Compound, Space group, Method, Bulk modulus [GPa]
SrPtZn, P63/mmc, DFT (r2SCAN), 65